Calculated properties

Within r²SCAN, As on B's site in BN in F-43m (charge +2) is found to have a displacement of As from the lattice site of 0.00 Å.
Within r²SCAN, a substitutional As dopant in Si (charge state +1) is found to have a displacement of As from the lattice site of 0.00 Å.
An As substitutional on N in beta-Si3N4 in P6_3/m (N(6h) site, q = 0, As relaxed off-center) was studied in r²SCAN, where its displacement of As from the lattice site equals 0.91 Å.
An As substitutional on Zn in ZnInGaO4 in R3m (ordered model, q = +3) was studied in r²SCAN, where its displacement of As from the lattice site equals 0.14 Å.